DFT results

* Bi6 La1 Y5 (C2/m, monoclinic), (010) facet, 13.4 Å film: optB88-vdW electron work function 4.02 eV
* Cr2 Fe1 S4 (C2/m, monoclinic), (001) facet, 5.1 Å film: hybrid DFT (HSE06) (remark: doubtful: it includes the strain energy of another functional's geometry) γ_surf 1.40 J m-2
* Rh2 Sn1 Y1 (P63/mmc, hexagonal): DFT (PBEsol) density of electronic states g(E) within roughly 0.4 eV on either side of the Fermi level 0.752 states/eV per atom
* Cd1 Cu2 Se1 Sn1 Te3 (Cm, monoclinic), substitutional Pb impurity at the Cu site (Pb_{Cu}), 1 in 8: hybrid DFT (HSE06) (remark: doubtful) theoretical largest gap near EF 0.440 eV
* Fe2 La1 Si1 (R-3m, rhombohedral), (11-20) facet, 4.0 Å film: r2SCAN+rVV10 density of electronic states g(E) within roughly 0.2 eV on either side of the Fermi level 0.722 states/eV per atom, spin polarization P close to the Fermi level -40.65 %, largest local magnetic moment (spin contribution) 2.720 Bohr magnetons
* Ca2ScCu9 (C2/m), (100) surface, 12.2 Å film: DFT (r2SCAN) density of electronic states g(E) within roughly 0.2 eV on either side of the Fermi level 0.467 states/eV per atom
* AuCu7Sn8 (P2/m), In substituting for Sn (site 3 of 3), 1 in 16: DFT (PBEsol) density of electronic states g(E) within roughly 0.4 eV on either side of the Fermi level 0.325 states/eV per atom
* Pb5 S3 Se1 Te1 (Imm2, orthorhombic), neutral S vacancy (V_{S}) (site 3 of 3), 30-atom cell, from the pure elements: hybrid DFT (HSE06) (remark: doubtful: it includes the strain energy of another functional's geometry) formation energy 2.35 eV
* Sr2Ag (I4/mcm), (101) surface, 15.8 Å film: WC (remark: doubtful: it includes the strain energy of another functional's geometry) γ_surf 0.45 J m-2
* Sr2OTe (Cmcm), (110) surface, 8.1 Å film: HISS+SOC (remark: doubtful: it includes the strain energy of another functional's geometry) γ_surf 0.60 J m-2
* Ge1 Ir2 Mg4 Si1 (P-6m2, hexagonal), substitutional Al impurity at the Ge site (Al_{Ge}), 1 in 4: DFT (r2SCAN) density of electronic states g(E) within roughly 0.4 eV on either side of the Fermi level 0.300 states/eV per atom
* Ir2Sn3 (C2/c), (100) surface, 9.9 Å film: PET-MAD-S 1.6 (machine-learned potential) γ_surf 1.20 J m-2